When the reaction HI* → H* + I* on Rh(111) precovered with 7.0 Cl per nm² (1.01 nm² cell) is calculated with harmonic transition-state theory on rev-vdW-DF2 (remark: this method missed its lab check on clean surfaces' barriers; an adsorbed state may be short-lived), the log10 of the forward rate constant in s⁻¹ at 200 °C is 11.3, the log10 of the forward rate constant in s⁻¹ at 300 °C is 11.6 and the log10 of the forward rate constant in s⁻¹ at 400 °C is 11.9.
When H loss from adsorbed HCOOH to give COOH* and H* on Ir(111) after preadsorption of 1.9 C5H5 per nm² (1.61 nm² cell) is calculated with harmonic transition-state theory on RPBE//rev-vdW-DF2 (remark: the layer has a lower arrangement that the search missed; the reactant is unbound in this method, so this means little), the log10 of the forward rate constant in s⁻¹ at 200 °C is 10.1, the log10 of the forward rate constant in s⁻¹ at 300 °C is 10.5 and the log10 of the forward rate constant in s⁻¹ at 400 °C is 10.9.
We ran harmonic transition-state theory on r2SCAN+rVV10//rev-vdW-DF2 on the reaction Ru(dmpd)2* → Ru(dmpd)* + dmpd* on Ru(0001) precovered with 7.5 NH per nm² (1.59 nm² cell, dmpd: 2,4-dimethylpentadienyl) (remark: the same calculation in rev-vdW-DF2 missed its lab check on clean surfaces' barriers; the layer has a lower arrangement that the search missed; the saddle has no imaginary mode on a rigid slab; the saddle is mainly another motion than the bond's breaking; may be too fast, as any rise to the separated fragments isn't counted) and found that its log10 of the forward rate constant in s⁻¹ at 200 °C is -3.6, its log10 of the forward rate constant in s⁻¹ at 300 °C is -0.8, its log10 of the forward rate constant in s⁻¹ at 400 °C is 1.1 and its log₁₀ of the reaction probability per gas-surface collision at 300 °C, without blocking by the layer is -13.6.
We ran harmonic transition-state theory on RPBE//rev-vdW-DF2 on the reaction MoCp2Cl2* → MoCp2Cl* + Cl* on Mo(110) precovered with 14.3 Zn per nm² (1.75 nm² cell) (remark: may be too fast, as any rise to the separated fragments isn't counted) and found that its log10 of the forward rate constant in s⁻¹ at 200 °C is 12.8, its log10 of the forward rate constant in s⁻¹ at 300 °C is 12.8, its log10 of the forward rate constant in s⁻¹ at 400 °C is 12.9 and its log10 of the reactive sticking coefficient at 300 °C is -4.5.